First-principles data

Q: What does vdW-DF2 give for neutral N on the C site (N_C) (next to 6 Ti) in trigonal HfTi2C2N (space group P3m1) (54-atom host supercell, chemical potentials taken from the elemental phases) (remark: doubtful: it includes the strain energy of another functional's geometry)?
A: The E_form is -1.59 eV.

Q: What does r²SCAN give for Ti5Cr (space group Cmmm)?
A: The electronic DOS in a window of about ±0.2 eV centered on the Fermi energy is 1.119 states/eV per atom.

Q: What does r²SCAN give for PdAu4In2 (space group Cmmm)?
A: The lattice parameter along the a axis is 7.757 Å, the b lattice parameter is 8.670 Å and the lattice parameter c is 4.022 Å.

Q: What does r²SCAN give for the (110) surface plane of tetragonal Ti5Co4Cu (space group P4/mmm) (6.2 Å thin film) (remark: doubtful)?
A: The electronic DOS in a window of about ±0.2 eV centered on the Fermi energy is 0.559 states/eV per atom, the highest spin magnetic moment among all atomic sites is 1.410 μ_B and the spin polarisation in the vicinity of the Fermi level is 2.38 %.